First-principles data

1. Ag₂Ba₂Se₃ (C2/m, #12): r²SCAN+rVV10 and r²SCAN electron Fröhlich coupling constant 0.989, polaron binding energy for electrons 20 meV, electron-polaron mass m_pol 0.26 m0, Fröhlich polaron coupling constant for holes 1.89, h⁺ polaron binding energy 39 meV, hole-polaron mass m_pol 1.0 m0
2. MnMgSbO₆ (P3̄1c, #163), temp. 600 K: r²SCAN+U 100 × F_cubic/F_harmonic at classical thermal displacements 25, % of heat-carrying phonon scattering from 4ph processes 5, 100 × κC/(κP + κC) 17